According to dielectric-dependent range-separated hybrid r²SCAN, OH on Se's site in free-standing monolayer SnSe (puckered) has a ground-state charge for electron chemical potential at midgap of 1 e, a most positive stable charge state of 1 e and a lowest accessible stable charge state q of -1 e.

According to rev-vdW-DF2, molybdenum interstitial embedded in the layer of an unsupported 2H-WS2 monolayer has a ground-state charge for electron chemical potential at midgap of 0.00 e.

At the r²SCAN+rVV10 level, Se_S–V_S complex with both defects in the same S plane of free-standing monolayer 2H-MoS2 shows a ground-state charge for electron chemical potential at midgap of 0.00 e.

At the rev-vdW-DF2 level, C_Se–V_Se complex with both defects in the same Se plane of free-standing monolayer 2H-MoSe2 shows a ground-state charge for electron chemical potential at midgap of 0.00 e.